Calculated properties

SiC: 4H-SiC with 1 C, 1 N and 1 O added, and 2 Si removed, structure 2b5a32
functional: PBEsol
energy referenced to the starting point: -14.75 eV

Sr2Pd6Tl (C2/m)
functional: r²SCAN
ρ: 9.17 g cm⁻³
cohesive energy of the solid: 3.85 eV atom⁻¹
DOS at E$_F$: 0.314 per eV per atom

lithium magnesium germanate (Pmn2$_1$)
functional: r²SCAN
ΔE$_f$: -2.36 eV atom⁻¹

Sr$_2$LuSbO$_6$ (C2/m)
functional: r²SCAN
ΔE$_f$: -2.95 eV atom⁻¹

Ca$_2$Pt$_3$O$_8$ (R-3m)
functional: r²SCAN
net magnetic moment μ: 0.00 μB/atom

zinc-blende SiC(111) with CN bound to its Si face (strain +2.5%)
functional: LDA
remark: counted from the hydrogen-terminated face
additional surface stress: -1.63 N/m

(001)-oriented SrThPt$_2$ surface (Pmmn)
functional: r2SCAN+rVV10
work function: 2.50 eV

(100)-oriented half-Heusler HfNiPb surface, no spin
functional: r2SCAN+rVV10
surface energy per unit area: 2.06 J/m²

c-GaN with 10^15.8 cm⁻³ of Mg incorporated during growth (900 °C, anion share 0.8, 10^−1 bar hydrogen) and a subsequent anneal at 800 °C
functional: r2SCAN
remark: hydrogen from H2 or its compound with the anion, whichever gives it the lower chemical potential
Fermi level at 300 K: 0.250 eV
acceptor depth: 0.127 eV

BaNiC (Pnma), (001) surface
functional: r²SCAN
surface energy per unit area: 0.66 J/m²

CsCe2As3 (P-3m1), (0001) surface
functional: r2SCAN+rVV10
E$_{vac}$ − E$_{VBM}$: 1.61 eV

L12 VRh$_3$
functional: r2SCAN+rVV10
ΔE$_f$: -0.42 eV atom⁻¹

Mg$_4$P$_6$N$_{12}$S (I-43m)
functional: HSE
theoretical smallest valence-to-conduction band separation at the same k-point: 6.44 eV

magnesium-doped Ga$_2$O$_3$ with a dopant concentration of 10^15.4 cm⁻³, annealed at 1050 °C after growth at 1050 °C, an anion share of 0.72 and a hydrogen partial pressure of 10^0 bar
functional: HSE (33% exact exchange) with charged-cell correction
remark: hydrogen from H2 or its compound with the anion, whichever gives it the lower chemical potential
acceptor depth: 1.25 eV

CdTe, doped with 10^16.65 cm⁻³ Na, grown at 800 °C with anion share 0.2
functional: r2SCAN
log10 of the p-type carrier density in 1/cm³: 16.88
acceptor depth: 0.0498 eV
base-10 logarithm of the compensating charge per cubic centimeter: 16.23
dopant supersaturation: -0.594 eV

Sc2Ni2Cl (R-3m)
functional: r²SCAN
ΔE$_f$: -0.81 eV atom⁻¹

InGe$_2$SbO$_8$ (C2/c)
functional: r²SCAN
donor level depth E$_C$ − E$_D$ (hydrogenic model): 21.01 meV
hydrogenic donor radius: 25.5 Å
static dielectric constant for point-charge screening: 13.4

Y$_2$O$_2$ICl (R3m)
functional: r²SCAN
ρ: 4.65 g cm⁻³
E$_{hull}$ (compound itself excluded from the hull): 48 meV/atom
cohesive energy of the solid: 5.92 eV atom⁻¹

Ba$_4$Y$_3$Pb$_4$ (P-42m)
functional: GGA-PBE
ΔE$_f$: -0.45 eV atom⁻¹

(001)-oriented KNi$_2$P$_2$ surface (I4/mmm), no spin
functional: GGA-PBE
surface energy per unit area: 0.35 J/m²

Lu6WO12 (R-3)
functional: HSE
theoretical smallest valence-to-conduction band separation at the same k-point: 4.42 eV

Ra$_5$Sc$_4$O$_{11}$ (I4/mmm)
functional: r²SCAN
net magnetic moment μ: 0.00 μB/atom

palladium selenate (C2/c)
functional: r²SCAN
theoretical band gap E$_g$: 1.69 eV

(001)-oriented LaZrSb surface (P4/nmm)
functional: GGA-PBE
surface energy per unit area: 0.58 J/m²

Y2O2Se (P-3m1)
functional: HSE
theoretical band gap E$_g$: 3.14 eV

three-coordinated O vacancy next to a pair of Sc dopants in the HfO$_2$ layer of a HfO$_2$ (4 nm)/SiO$_2$ (4.5 nm) stack
functional: HSE06 defect levels and relaxation energies in a Poisson and trap-rate device model
MW: 2.69 V
log₁₀(t$_{ret}$/s): 11
log₁₀(t$_{erase}$/s): -2.30

NaBi2Te4 (R-3m)
functional: r²SCAN
ρ: 6.65 g cm⁻³
cohesive energy of the solid: 2.49 eV atom⁻¹
DOS at E$_F$: 0.656 per eV per atom

AlGeSe (P-3m1)
functional: HSE
theoretical band gap E$_g$: 1.45 eV

NdNiAl (Pnma)
functional: r²SCAN
mean atomic volume: 19.2 Å³/atom

Pd$_6$Ge$_2$P (P-6)
functional: r²SCAN
mean atomic volume: 14.8 Å³/atom

Si: the Si(001) surface with 4 Cl added and 2 Si removed, structure bcd992
functional: PBEsol
energy referenced to the starting point: -0.21 eV

ZrGeTe (P4/nmm)
functional: r²SCAN
net magnetic moment μ: 0.00 μB/atom